{"compound": "YScN2 (001) surface", "space_group": "I4_1/amd", "system": "film thickness 13.9 Å", "method": "SevenNet-0 (machine-learned potential)", "γ_surf [J/m^2]": 1.04}
{"compound": "Mg4Ag5Zn (110) surface", "space_group": "P4/mmm", "system": "film thickness 6.9 Å", "method": "r2SCAN+SOC", "remark": "doubtful: it includes the strain energy of another functional's geometry", "γ_surf [J/m^2]": 0.92}
{"compound": "Sc3CoIn2 (110) surface", "space_group": "P4/mmm", "system": "film thickness 6.7 Å", "method": "MACE-MPA-0 (machine-learned potential)", "γ_surf [J/m^2]": 1.13}
{"compound": "RuNi4Al5", "space_group": "C2/m", "system": "(110) surface, 7.7 Å film", "method": "HSE12s", "remark": "doubtful: it includes the strain energy of another functional's geometry", "γ_surf [J/m^2]": 2.04}
{"compound": "Sc2PtPd", "space_group": "Fm-3m", "system": "(110) surface, 13.8 Å film", "method": "vdW-DF-cx", "remark": "doubtful: it includes the strain energy of another functional's geometry", "γ_surf [J/m^2]": 1.49}
{"compound": "Ti4Nb3", "space_group": "I4/mmm", "system": "(110) surface, 4.6 Å film", "method": "DFT-HSE06", "remark": "doubtful: it includes the strain energy of another functional's geometry", "γ_surf [J/m^2]": 1.99}
{"compound": "Ti6Pb2O (10-10) surface", "space_group": "P-3m1", "system": "film thickness 15.4 Å", "method": "MACE-MPA-0 (machine-learned potential)", "γ_surf [J/m^2]": 1.17}
{"compound": "CrMoAs2", "space_group": "Pmc21", "system": "(110) surface, 11.6 Å film", "method": "SevenNet-0 (machine-learned potential)", "γ_surf [J/m^2]": 0.79}
{"compound": "TiNi2CuAl2 (010) surface", "space_group": "Amm2", "system": "film thickness 6.3 Å", "method": "r2SCAN+rVV10", "remark": "doubtful: it includes the strain energy of another functional's geometry", "γ_surf [J/m^2]": 1.85}
{"compound": "Ru2Ni2Cu3 (11-20) surface", "space_group": "R3m", "system": "film thickness 6.4 Å", "method": "DFT-PBEsol", "γ_surf [J/m^2]": 2.47}
{"compound": "RuO3 (11-20) surface", "space_group": "P6_322", "system": "film thickness 9.4 Å", "method": "DFT-r2SCAN", "γ_surf [J/m^2]": 0.70}
{"compound": "SrNiSiN", "space_group": "P4/nmm", "system": "(100) surface, 7.5 Å film", "method": "SevenNet-0 (machine-learned potential)", "γ_surf [J/m^2]": 0.85}
{"compound": "Sc3BiTe2 (110) surface", "space_group": "I4/mmm", "system": "film thickness 11.7 Å", "method": "DFT (LDA)", "remark": "doubtful: it includes the strain energy of another functional's geometry", "γ_surf [J/m^2]": 0.55}
{"compound": "TiNbMnRu", "space_group": "P4mm", "system": "(110) surface, 19.3 Å film", "method": "r2SCAN+rVV10", "γ_surf [J/m^2]": 3.15}
{"compound": "Co2NiCu (100) surface", "space_group": "I-4m2", "system": "film thickness 3.5 Å", "method": "DFT-r2SCAN", "remark": "doubtful: it includes the strain energy of another functional's geometry", "γ_surf [J/m^2]": 2.21}
{"compound": "TiMoSi4 (110) surface", "space_group": "C2/m", "system": "film thickness 10.1 Å", "method": "PET-OMAD-S (machine-learned potential)", "γ_surf [J/m^2]": 1.76}
{"compound": "Ag2Zn8Ga (100) surface", "space_group": "C2/m", "system": "film thickness 13.4 Å", "method": "N12", "remark": "doubtful: it includes the strain energy of another functional's geometry", "γ_surf [J/m^2]": 1.08}
{"compound": "MgNbCo2 (110) surface", "space_group": "P4/mmm", "system": "film thickness 4.3 Å", "method": "DFT-HSE06", "remark": "doubtful: it includes the strain energy of another functional's geometry", "γ_surf [J/m^2]": 2.02}
{"compound": "Fe4Pd4Ni (001) surface", "space_group": "I4/mmm", "system": "film thickness 7.2 Å", "method": "EAM (force field)", "γ_surf [J/m^2]": 1.72}
{"compound": "Sc2ZrN3 (001) surface", "space_group": "Immm", "system": "film thickness 19.1 Å", "method": "r2SCAN+D3(BJ)", "γ_surf [J/m^2]": 3.17}
{"compound": "Ba3O2 (110) surface", "space_group": "I4_1md", "system": "film thickness 10.9 Å", "method": "MACE-MPA-0 (machine-learned potential)", "γ_surf [J/m^2]": 0.02}
{"compound": "HfTa2Ge2", "space_group": "P4/mbm", "system": "(100) surface, 13.9 Å film", "method": "optB88-vdW", "remark": "doubtful: it includes the strain energy of another functional's geometry", "γ_surf [J/m^2]": 2.26}
{"compound": "La5Ag4Sn (101) surface", "space_group": "P4/mmm", "system": "film thickness 14.6 Å", "method": "HISS", "remark": "doubtful: it includes the strain energy of another functional's geometry", "γ_surf [J/m^2]": 0.93}
{"compound": "PdNi2Al3 (110) surface", "space_group": "P4/mmm", "system": "film thickness 10.3 Å", "method": "MACE-MPA-0 (machine-learned potential)", "γ_surf [J/m^2]": 1.36}
{"compound": "CoPTe (100) surface", "space_group": "Pmn2_1", "system": "film thickness 7.2 Å", "method": "DFT-r2SCAN", "γ_surf [J/m^2]": 1.06}
{"compound": "Sc3RhNi2 (110) surface", "space_group": "P4/mmm", "system": "film thickness 8.9 Å", "method": "BEEF-vdW", "remark": "doubtful: it includes the strain energy of another functional's geometry", "γ_surf [J/m^2]": 1.41}
{"compound": "Ta2V2C3 (001) surface", "space_group": "C2/m", "system": "film thickness 10.0 Å", "method": "r2SCAN+SOC", "remark": "doubtful: it includes the strain energy of another functional's geometry", "γ_surf [J/m^2]": 2.39}
{"compound": "Ti5WRu6", "space_group": "Immm", "system": "(001) surface, 12.9 Å film", "method": "DFT-HSE06", "remark": "doubtful: it includes the strain energy of another functional's geometry", "γ_surf [J/m^2]": 2.65}
{"compound": "Ca2AgAuAs2", "space_group": "P-6m2", "system": "(11-20) surface, 8.8 Å film", "method": "DFT-HSE06", "remark": "doubtful: it includes the strain energy of another functional's geometry", "γ_surf [J/m^2]": 0.81}
{"compound": "GeSi3C3Sn (010) surface", "space_group": "Amm2", "system": "film thickness 10.3 Å", "method": "PET-OMat-S (machine-learned potential)", "γ_surf [J/m^2]": 1.28}
{"compound": "Au3Ag2In (100) surface", "space_group": "Pmmn", "system": "film thickness 9.6 Å", "method": "r2SCAN+SOC", "remark": "doubtful: it includes the strain energy of another functional's geometry", "γ_surf [J/m^2]": 0.80}
{"compound": "YAu2 (001) surface", "space_group": "I4/mmm", "system": "film thickness 8.9 Å", "method": "DFT-r2SCAN", "γ_surf [J/m^2]": 1.35}